Computed values

oxidation of the Ge–Si bond in the SiGe cluster model GeH(OH)₂-SiH₃ by H₂SO₅ in aqueous solution, 3 additional explicit solvent waters, etchant standard state 1 mol/L, etchant pieces together from the start, non-lowest alternative, multistep oxidation / r2SCAN-D4/SMD//B3LYP-D4 (remark: this method missed its lab check; ωB97M-V's barriers for Ge and SiGe are far above those from measured etch rates) / Gibbs energy barrier at 25 °C (largest rise from the reactants or any minimum reached first) 71.5 kJ/mol
aqueous cleavage of the Si-Sb bond of Si(OH)3-SbH2 (a cluster model of antimony-doped silicon) by HF, 3 additional explicit waters, etchant concentration 1 mol/L, associative mechanism, alternative to the lowest-energy path located / ωB97M-V/C-PCM//B3LYP-D4 (remark: this method missed its lab check) / Gibbs energy barrier at 25 °C (largest rise from the reactants or any minimum reached first) 65.6 kJ/mol
aqueous cleavage of the Si-H bond of SiH2(NH2)-H (a cluster model of hydrogen-rich nitride or polysilazane) by HF, 3 additional explicit waters, etchant concentration 1 mol/L, associative mechanism, alternative to the lowest-energy path located / ωB97M-V/SMD//B3LYP-D4 (remark: this method missed its lab check) / Gibbs energy barrier at 25 °C (largest rise from the reactants or any minimum reached first) 110.3 kJ/mol
aqueous-phase oxidative attack of H₂SO₅ on the Ge–Ge bond of a GeH(GeH₃)(OH)-GeH₃ cluster representing germanium, stepwise oxidation mechanism, with 3 additional explicit waters, etchant as a preformed complex at 1 M / LC-ωPBE-D3(BJ)/SMD//B3LYP-D4 (remark: this method missed its lab check; B3LYP-D4 and ωB97M-V disagree, so the saddle may be misplaced; ωB97M-V's barriers for Ge and SiGe are far above those from measured etch rates) / Gibbs energy barrier at 25 °C (largest rise from the reactants or any minimum reached first) 124.7 kJ/mol / log10 of the Eyring rate per bond in s⁻¹ (25 °C, 1 mol/L of preassociated etchant) -9.1
oxidation by aqueous H₂SO₅ of the Si-Si bond at a (100)-like SiH(OH)-Si edge site of the H-terminated Si10 cage model of silicon, 3 further explicit waters, etchant at 1 mol/L, its parts already together, a second alternative to the lowest path found, multistep oxidation / ωB97M-V/SMD//B3LYP-D4 (remark: this method missed its lab check) / Gibbs energy barrier at 25 °C (largest rise from the reactants or any minimum reached first) 109.6 kJ/mol
silicon oxidation by aqueous H₂O₂ in the cluster approximation (Si-Si bond of SiF₃-SiH₂OH), 3 more waters included explicitly, 1 mol dm⁻³ etchant, oxidation proceeds stepwise / DLPNO-CCSD(T)/CBS//B3LYP-D4 plus ωB97M-V/SMD solvation (remark: this method missed its lab check) / Gibbs energy barrier at 25 °C (largest rise from the reactants or any minimum reached first) 51.8 kJ/mol / log10 of the Eyring rate per bond in s⁻¹ (25 °C, 1 mol/L of etchant) 3.7
water-induced Si–C bond rupture in a low-κ organosilicate modeled as a Si(OH)₃-CH₃ cluster in aqueous solution, neat H₂O, direct path not via an adduct, 4 added explicit H₂O / ωB97M-V/SMD//B3LYP-D4 (remark: this method missed its lab check) / Gibbs energy barrier at 25 °C (largest rise from the reactants or any minimum reached first) 207.3 kJ/mol / log10 of the Eyring rate per bond in s⁻¹ (25 °C, in pure water) -23.5
the aqueous oxidation of the Ge-Ge bond of GeH2(OH)-GeH3 (a cluster model of germanium) by H2O2 with HF, 3 further explicit waters, etchant at 1 mol/L, its parts already together, multistep oxidation / LC-ωPBE-D3(BJ)/SMD//B3LYP-D4 (remark: this method missed its lab check; ωB97M-V's barriers for Ge and SiGe are far above those from measured etch rates) / Gibbs energy barrier at 25 °C (largest rise from the reactants or any minimum reached first) 148.5 kJ/mol / log10 of the Eyring rate per bond in s⁻¹ (25 °C, 1 mol/L of preassociated etchant) -13.2
SiH(SiH₃)₂-H + H₂O₂ reaction (aqueous Si-H oxidation, cluster model of Si), alternative to the lowest reaction path found, via single-step oxidation, 2 extra explicit waters, c(etchant) = 1 mol/L / r2SCAN-D4/SMD//B3LYP-D4 (remark: this method missed its lab check; a closed shell was kept, though an open one is lower) / Gibbs energy barrier at 25 °C (largest rise from the reactants or any minimum reached first) 101.0 kJ/mol
aqueous HF-assisted peracetic acid oxidation of the Si-Si bond of Si(SiH₃)₃-SiH₃, a cluster model for silicon, stepwise oxidation mechanism, with 3 additional explicit waters, etchant as a preformed complex at 1 M / PBE0-D3(BJ)/SMD//B3LYP-D4 (remark: this method missed its lab check) / Gibbs energy barrier at 25 °C (largest rise from the reactants or any minimum reached first) 104.7 kJ/mol / log10 of the Eyring rate per bond in s⁻¹ (25 °C, 1 mol/L of preassociated etchant) -5.5
aqueous-phase attack of the HF₂⁻ ion that cleaves the Si–N bond of SiF₃-NHSiH₃ (a cluster representing silicon nitride), 6 additional explicit waters, etchant concentration 1 mol/L, associative mechanism, alternative to the lowest-energy path located / ωB97M-V/SMD//B3LYP-D4 (remark: this method missed its lab check; the vibrations don't confirm a saddle; ωB97M-V's Si-N barriers are far below those from measured etch rates) / Gibbs energy barrier at 25 °C (largest rise from the reactants or any minimum reached first) 35.5 kJ/mol
H₃O⁺-mediated Si–N hydrolysis in the SiN_x cluster model Si(OH)₃-NHSiH₃ in aqueous acid, 4 added explicit waters, c(etchant) = 1 mol/L, along the associative path / LC-ωPBE-D3(BJ)/SMD//B3LYP-D4 (remark: this method missed its lab check; ωB97M-V's Si-N barriers are far below those from measured etch rates) / Gibbs energy barrier at 25 °C (largest rise from the reactants or any minimum reached first) 36.1 kJ/mol / log10 of the Eyring rate per bond in s⁻¹ (25 °C, 1 mol/L of etchant) 6.5
water attack on cluster-modeled GaAs (Ga(OH)₂(H₂O)-AsH₂) with Ga-As bond rupture in aqueous solution, hydrolysis in pure H₂O, 3 explicit waters in addition to the reactants / ωB97M-V/SMD//B3LYP-D4 (remark: this method missed its lab check; the metal has fewer neighbors than in many solids, so may react far more easily than its film; the metal may hold too few waters; ωB97M-V's barriers on metals are below measured ones) / Gibbs energy barrier at 25 °C (largest rise from the reactants or any minimum reached first) 77.1 kJ/mol / log10 of the Eyring rate per bond in s⁻¹ (25 °C, in pure water) -0.7
Ge–Ge bond rupture on H₂O attack in aqueous medium (germanium represented by the cluster Ge(GeH₃)(OH)₂–GeH₃), with 1 more explicit water, in pure H2O, direct path bypassing any adduct / ωB97M-V/C-PCM//B3LYP-D4 (remark: this method missed its lab check; ωB97M-V's barriers for Ge and SiGe are far above those from measured etch rates) / Gibbs energy barrier at 25 °C (largest rise from the reactants or any minimum reached first) 153.2 kJ/mol / log10 of the Eyring rate per bond in s⁻¹ (25 °C, in pure water) -14.0
aqueous-phase attack of the HF₂⁻ ion that cleaves the Si–N bond of SiF₃-N(SiH₃)₂ (a cluster representing silicon nitride), no added explicit water, 1 mol L⁻¹ etchant, associative reaction path / DLPNO-CCSD(T)/CBS//B3LYP-D4 plus ωB97M-V/SMD solvation (remark: this method missed its lab check; with so few waters the barrier may be far off; ωB97M-V's Si-N barriers are far below those from measured etch rates) / Gibbs energy barrier at 25 °C (largest rise from the reactants or any minimum reached first) 60.1 kJ/mol / log10 of the Eyring rate per bond in s⁻¹ (25 °C, 1 mol/L of etchant) 2.3
wet-chemical oxidation of the Si-H bond of edge Si(OH)-H on an H-capped Si₁₀ cluster approximating a Si(100) surface, by H₂O₂ with added HF, in water, 3 explicit H2O added, c(etchant) = 1 mol/L, etchant parts already associated, alternative path other than the lowest, one-step oxidation / PBE0-D3(BJ)/SMD//B3LYP-D4 (remark: this method missed its lab check) / Gibbs energy barrier at 25 °C (largest rise from the reactants or any minimum reached first) 107.4 kJ/mol